formula & system & functional & remark & result \\
\hline
substitutional Br at the Al site 2.5 Å below the Al/Sc-terminated Al$_{3}$Sc(111) surface & - & BEEF-vdW on rescaled rev-vdW-DF2 geometries & the same calculation in rev-vdW-DF2 missed its lab check on pure metals; metastable, as the impurity lies over 1 eV lower away from the site & substitution energy ΔE$_{sub}$ (Br source: HBr gas minus 0.5 H$_{2}$, Al sink: solid Al) 1.59 eV; seg. energy (ref. like site at depth 4.9 Å, negative favors this site) -0.39 eV \\
substitutional Al at a site 2.5 Å below the Mo(111) surface & - & RPBE on rescaled rev-vdW-DF2 geometries & the same calculation in rev-vdW-DF2 missed its lab check on pure metals & formation energy of substitutional Al on the Mo site (referenced to the elemental solids) -0.09 eV; seg. energy (ref. like site at depth 5.2 Å, negative favors this site) 0.01 eV \\
substitutional Ru at a site 1.8 Å below the Rh(100) surface & - & r2SCAN+rVV10 on rescaled rev-vdW-DF2 geometries & the same calculation in rev-vdW-DF2 missed its lab check on pure metals & formation energy of substitutional Ru on the Rh site (referenced to the elemental solids) -0.06 eV; seg. energy (ref. like site at depth 3.7 Å, negative favors this site) -0.14 eV \\
one Br atom replacing one Si atom 1.4 Å under the Si-terminated (111) face of NiSi$_{2}$ & optimized geometry has Br off its nominal site & r2SCAN+rVV10 on rescaled rev-vdW-DF2 geometries & the same calculation in rev-vdW-DF2 missed its lab check on pure metals; metastable, as the impurity lies over 1 eV lower away from the site & substitution energy ΔE$_{sub}$ (Br source: HBr gas minus 0.5 H$_{2}$, Si sink: solid Si) 3.56 eV; seg. energy (ref. like site at depth 4.6 Å, negative favors this site) -0.37 eV \\
W in place of one Si atom 2.7 Å below the Si-terminated hexagonal MoSi2(10-11) surface & - & BEEF-vdW on rescaled rev-vdW-DF2 geometries & the same calculation in rev-vdW-DF2 missed its lab check on pure metals & formation energy of substitutional W on the Si site (referenced to the elemental solids) 2.01 eV; seg. energy (ref. like site at depth 4.5 Å, negative favors this site) -0.50 eV \\
Si-terminated ZrSi$_{2}$(021) with one Zr atom 1.1 Å below the surface replaced by W & axes c < a < b & rev-vdW-DF2 & this method missed its lab check on pure metals & formation energy of substitutional W on the Zr site (referenced to the elemental solids) 1.76 eV; seg. energy (ref. like site at depth 4.6 Å, negative favors this site) -0.62 eV \\
Ag in place of one Si atom 0.6 Å below the Ni-terminated δ-Ni2Si(100) surface & axes b < a < c & r2SCAN+rVV10 on rescaled rev-vdW-DF2 geometries & the same calculation in rev-vdW-DF2 missed its lab check on pure metals; the clean slab may be magnetic & formation energy of substitutional Ag on the Si site (referenced to the elemental solids) 2.71 eV \\
substitutional P at a top-layer Al site of the Al/Ni-terminated NiAl(110) surface & - & r2SCAN+rVV10 on rescaled rev-vdW-DF2 geometries & the same calculation in rev-vdW-DF2 missed its lab check on pure metals & substitution energy of P for Al (P referenced to gas-phase PH$_{3}$ minus 3/2 H$_{2}$, Al to solid Al) -0.02 eV; seg. energy (ref. like site at depth 4.2 Å, negative favors this site) -1.11 eV \\
Cu substituted at the Hf position in non-crystalline Hf$_{41}$Si$_{11}$N$_{48}$ & sample mean, one value per site & RPBE on r2SCAN geometries & not checked against measurements; a learned potential made the glass & site-substitution energy against elemental bulk Cu and Hf 2.70 eV \\
Sc in place of one Ru atom 4.2 Å below the Ru(0001) surface & - & r2SCAN+rVV10 on rescaled rev-vdW-DF2 geometries & the same calculation in rev-vdW-DF2 missed its lab check on pure metals & formation energy of substitutional Sc on the Ru site (referenced to the elemental solids) -0.17 eV \\
Si-terminated IrSi(011) with one Ir atom 0.8 Å below the surface replaced by Al & lattice constants ordered b < a < c & rev-vdW-DF2 & this method missed its lab check on pure metals & formation energy of substitutional Al on the Ir site (referenced to the elemental solids) -0.01 eV \\
substitutional As at the Al site 4.2 Å below the Al/Ru-terminated RuAl(110) surface & - & BEEF-vdW on rescaled rev-vdW-DF2 geometries & the same calculation in rev-vdW-DF2 missed its lab check on pure metals & substitution energy of As for Al (As referenced to gas-phase AsH$_{3}$ minus 3/2 H$_{2}$, Al to solid Al) -0.02 eV \\
substitutional Cu at a site 4.4 Å below the Ir(111) surface & - & rev-vdW-DF2 & this method missed its lab check on pure metals & formation energy of substitutional Cu on the Ir site (referenced to the elemental solids) 0.65 eV \\
one Ti atom replacing one Si atom 1.9 Å under the Si-terminated (10$\bar{1}$2) face of TaSi$_{2}$ & - & BEEF-vdW on rescaled rev-vdW-DF2 geometries & the same calculation in rev-vdW-DF2 missed its lab check on pure metals & formation energy of substitutional Ti on the Si site (referenced to the elemental solids) 1.03 eV; seg. energy (ref. like site at depth 4.2 Å, negative favors this site) 0.05 eV \\
Ru substituting for one Al atom at a depth of 5.5 Å in Al-terminated γ-TiAl(110) & reference cell for Miller indices: 4 atoms & r2SCAN+rVV10 on rescaled rev-vdW-DF2 geometries & the same calculation in rev-vdW-DF2 missed its lab check on pure metals; the slab may have a lower magnetic state & formation energy of substitutional Ru on the Al site (referenced to the elemental solids) -0.12 eV \\
W in place of one Co atom 3.8 Å below the Co/Si-terminated CoSi2(110) surface & - & rev-vdW-DF2 & this method missed its lab check on pure metals; metastable, as the impurity lies lower away from the site & W_Co defect formation energy (μ_W from solid W, μ_Co from ferromagnetic bulk Co) 2.70 eV \\
substitutional Ge at a top-layer Al site of the Al/Co-terminated CoAl(110) surface & - & rev-vdW-DF2 & this method missed its lab check on pure metals & formation energy of substitutional Ge on the Al site (referenced to the elemental solids) -0.08 eV; seg. energy (ref. like site at depth 4.1 Å, negative favors this site) -0.90 eV \\
substitutional N at a top-layer Si site of Ni/Si-terminated NiSi(111) & axis convention b < a < c, N relaxes away from the substitutional site & rev-vdW-DF2 & this method missed its lab check on pure metals & substitution energy of N for Si (N referenced to gas-phase NH$_{3}$ minus 3/2 H$_{2}$, Si to solid Si) 1.46 eV; seg. energy (ref. like site at depth 4.9 Å, negative favors this site) -2.38 eV \\
Si-terminated PtSi(011) with one Pt atom 4.0 Å below the surface replaced by Mo & lattice constants ordered b < a < c & BEEF-vdW on rescaled rev-vdW-DF2 geometries & the same calculation in rev-vdW-DF2 missed its lab check on pure metals & formation energy of substitutional Mo on the Pt site (referenced to the elemental solids) 0.79 eV \\
substitutional B at a site 2.3 Å below the Pt(111) surface & optimized geometry has B off its nominal site & BEEF-vdW on rescaled rev-vdW-DF2 geometries & the same calculation in rev-vdW-DF2 missed its lab check on pure metals & substitution energy of B for Pt (B referenced to gas-phase BH$_{3}$ minus 3/2 H$_{2}$, Pt to solid Pt) -1.42 eV; seg. energy (ref. like site at depth 4.6 Å, negative favors this site) -0.53 eV \\
Ti in place of one Al atom 4.0 Å below the Al-terminated Al3Ti(110) surface & - & r2SCAN+rVV10 on rescaled rev-vdW-DF2 geometries & the same calculation in rev-vdW-DF2 missed its lab check on pure metals & formation energy of substitutional Ti on the Al site (referenced to the elemental solids) 0.32 eV \\
one Sn atom replacing one Si atom 3.2 Å under the Si-terminated (110) face of Mo$_{3}$Si & - & BEEF-vdW on rescaled rev-vdW-DF2 geometries & the same calculation in rev-vdW-DF2 missed its lab check on pure metals & energy change on replacing one silicon atom with tin (source: solid α-tin, sink: solid silicon) 1.81 eV \\
Hf in place of one Pd atom 2.3 Å below the Pd(111) surface & - & rev-vdW-DF2 & this method missed its lab check on pure metals & formation energy of substitutional Hf on the Pd site (referenced to the elemental solids) -4.54 eV; seg. energy (ref. like site at depth 4.5 Å, negative favors this site) -0.33 eV \\
Rh substituted at the Nb position in non-crystalline Ni$_{60}$Nb$_{40}$ & sample mean, one value per site & PBEsol on r2SCAN geometries & not checked against measurements; a learned potential made the glass; only 2 sites gave a value & site-substitution energy against elemental bulk Rh and Nb -0.30 eV \\